Task: estimate the LDA on r2SCAN+rVV10 geometries result for a free-standing ZrO2 slab (parent phase: monoclinic P21/c, orientation: (-111), cation layers: 6) (unpassivated, 1 Ce on Zr sites per 44 Å² surface cell, dopants in the subsurface cation layer) (remark: not checked against measurements).
Answer: ΔE_sol per Ce, C1 CeO2 → m-ZrO2 0.706 eV per Ce and change in the vacuum level difference across the slab relative to the undoped slab (surface closer to the dopants minus surface farther away) -0.02 eV